Calculated properties

TiAg2Au (space group P2/m, #10); DFT (r2SCAN); mass per unit volume 11.16 g/cm³; energy of cohesion 3.65 eV per atom; DOS at the Fermi level 0.477 per eV per atom
LaYSe3 (space group Cmcm, #63); r2SCAN+rVV10; mass per unit volume 5.63 g/cm³; energy relative to the most stable decomposition products -1 meV/atom; energy of cohesion 5.62 eV per atom
ZnTeO4 (space group P21/c, #14); DFT (r2SCAN); mass per unit volume 6.32 g/cm³; energy relative to the most stable decomposition products -27 meV/atom; energy of cohesion 3.77 eV per atom
Ni2CuAl (space group P4/mmm, #123); DFT (r2SCAN); mass per unit volume 7.69 g/cm³; energy relative to the most stable decomposition products 17 meV/atom; energy of cohesion 4.57 eV per atom; DOS at the Fermi level 0.28 per eV per atom
VF5 (space group P1, #1); r2SCAN+rVV10; mass per unit volume 2.19 g/cm³; energy relative to the most stable decomposition products 24 meV/atom; energy of cohesion 4.49 eV per atom
ordered Hg0.375Zn0.625SnP2 (space group C2, #5); r2SCAN+rVV10; mass per unit volume 5.28 g/cm³; energy relative to the most stable decomposition products 19 meV/atom; energy of cohesion 3.14 eV per atom
Mn2In2O7 (space group Fd-3m, #227); DFT (r2SCAN); mass per unit volume 6.53 g/cm³; energy relative to the most stable decomposition products -15 meV/atom; energy of cohesion 4.78 eV per atom
Ni2SnSb (space group P-6m2, #187); r2SCAN+rVV10; mass per unit volume 8.85 g/cm³; energy relative to the most stable decomposition products -10 meV/atom; energy of cohesion 4.30 eV per atom; DOS at the Fermi level 0.48 per eV per atom